Crystal	Symmetry	System	Method	Result
CrTe	-	(101̄0) thin film, ~10 Å thick	HSE06 hybrid DFT	calculated band gap 0.00 eV
orthorhombic Cu₂GeSe₃	-	(010) surface plane, 5.9 Å thick	DFT (PBE)	surface energy 0.25 J/m2
Co₂Pd	P3̄m1, #164	substitutional Zn on the Co site, 25% Zn-doped	DFT (PBE)	density of states within about 0.4 eV of the Fermi level 1.034 states/eV per atom; spin polarisation near the Fermi level -60.87 %; net spin moment of the cell 5.467 μB; largest spin moment on one atom 1.821 μB
TiTaNbC₃	P3m1, #156	(112̄0) surface plane, 9.3 Å thick	r2SCAN meta-GGA	surface energy 3.54 J/m2